- CsInSnI4 (I4mm, No. 107): r2SCAN+rVV10 ΔH_f -0.81 eV atom⁻¹
- Ti6P2O (C2/m, No. 12): r2SCAN mean Ti Bader volume 12.1 Å^3, mean P Bader volume 20.6 Å^3, mean O Bader volume 10.1 Å^3